r²SCAN run on amorphous InGaZnO4, O atom (bonded to 1 In and 2 Ga; 3.51 Å from the defect) at interstitial H (charge -1; as a hydroxyl; nearest metals Ga at 2.6 Å, Zn at 2.6 Å, Zn at 2.7 Å, In at 3.0 Å and Ga at 3.2 Å) (remark: not checked against measurements; a learned potential made the glass; it may ionize in a larger cell; metals trap two of the electrons, and in HSE06 such forms are almost never as stable as charge +1; includes a lasting rearrangement of the glass; without the cell's charged background, about 0.2 eV higher per unit of positive charge; with the core hole its sign may differ) finished: initial-state O 1s core-level shift (CLS) from the mean O binding energy in the defect-free film = 0.03 eV, initial-state O 1s core-level shift (CLS) from the same atom's binding energy in the pristine structure = -0.03 eV